DFT results

[r2SCAN] Zr6CN5 (P4/mmm): D(E) averaged from about 0.4 eV below to about 0.4 eV above E_F = 0.289 states/eV per atom
[r2SCAN+SOC] Sn8AuAgIr2 (No. 139), [001], [100] shear strain component = +2.25%: D(E) averaged from about 0.4 eV below to about 0.4 eV above E_F = 0.393 states/eV per atom, strain energy = 0.796 meV per atom, tangential stress = 0.502 GPa